## ordered Cs₀.₅K₂.₅Sb (P3m1)
DFT-LDA results
single-crystal elastic constant C33: 34.72 GPa
single-crystal elastic constant C44: 5.62 GPa
Poisson's ratio (Hill): 0.295
longitudinal wave velocity of the polycrystalline aggregate: 3.043 km/s
polycrystalline shear wave velocity: 1.640 km/s
θ_D from elastic constants: 159.2 K

## RbInBiH (P3m1)
r2SCAN meta-GGA results
single-crystal elastic constant C33: 21.48 GPa
single-crystal elastic constant C44: 12.54 GPa
Poisson's ratio (Hill): 0.239
longitudinal wave velocity of the polycrystalline aggregate: 2.632 km/s
polycrystalline shear wave velocity: 1.542 km/s
θ_D from elastic constants: 161.6 K

## Hf₃GeO₈ (I-42m)
HSE06 hybrid DFT results
single-crystal elastic constant C33: 356.2 GPa
single-crystal elastic constant C44: 13.79 GPa
Poisson's ratio (Hill): 0.399

## ScPt₆Ag (P4/mmm)
r2SCAN meta-GGA results
single-crystal elastic constant C33: 301.2 GPa
single-crystal elastic constant C44: 93.65 GPa
Poisson's ratio (Hill): 0.338
longitudinal wave velocity of the polycrystalline aggregate: 4.299 km/s
polycrystalline shear wave velocity: 2.127 km/s
θ_D from elastic constants: 283.8 K

## RbAgC₂ (P4₂/mmc)
GGA-PBEsol results
single-crystal elastic constant C33: 12.11 GPa
single-crystal elastic constant C44: 2.23 GPa
Poisson's ratio (Hill): 0.294

## Ba₄RhAg₃ (R-3m)
r2SCAN meta-GGA results
single-crystal elastic constant C33: 51.42 GPa
single-crystal elastic constant C44: 12.36 GPa
Poisson's ratio (Hill): 0.348
longitudinal wave velocity of the polycrystalline aggregate: 2.589 km/s
polycrystalline shear wave velocity: 1.249 km/s
θ_D from elastic constants: 132.2 K

## Mn8Sn (I4/mmm)
GGA-PBEsol results
single-crystal elastic constant C33: 347.6 GPa
single-crystal elastic constant C44: 167.7 GPa
Poisson's ratio (Hill): 0.302
longitudinal wave velocity of the polycrystalline aggregate: 6.665 km/s
polycrystalline shear wave velocity: 3.547 km/s
θ_D from elastic constants: 523.8 K

## CsHgScCl₆ (P312)
r2SCAN meta-GGA results
single-crystal elastic constant C33: 16.21 GPa
single-crystal elastic constant C44: 6.08 GPa
Poisson's ratio (Hill): 0.369
longitudinal wave velocity of the polycrystalline aggregate: 2.651 km/s
polycrystalline shear wave velocity: 1.207 km/s
θ_D from elastic constants: 124.9 K

## CuInSiTe₄ (I-4)
HSE06 hybrid DFT results
single-crystal elastic constant C33: 41.24 GPa
single-crystal elastic constant C44: 25.26 GPa
Poisson's ratio (Hill): 0.248
longitudinal wave velocity of the polycrystalline aggregate: 3.066 km/s
polycrystalline shear wave velocity: 1.774 km/s
θ_D from elastic constants: 184.9 K

## Ca₂AsH (P4/nmm), in the unit cell of Ca₂SbH
GGA-PBEsol results
single-crystal elastic constant C33: 70.89 GPa
single-crystal elastic constant C44: 21.40 GPa
Poisson's ratio (Hill): 0.191

## Sc₅PdGa₄ (P4/mmm)
r2SCAN meta-GGA results
single-crystal elastic constant C33: 108.6 GPa
single-crystal elastic constant C44: 65.14 GPa
Poisson's ratio (Hill): 0.312
longitudinal wave velocity of the polycrystalline aggregate: 5.049 km/s
polycrystalline shear wave velocity: 2.637 km/s
θ_D from elastic constants: 331.9 K

## Ti₄GaC₂O (P-6m2)
GGA-PBEsol results
single-crystal elastic constant C33: 355.3 GPa
single-crystal elastic constant C44: 124.0 GPa
Poisson's ratio (Hill): 0.207
longitudinal wave velocity of the polycrystalline aggregate: 8.237 km/s
polycrystalline shear wave velocity: 5.008 km/s
θ_D from elastic constants: 729.5 K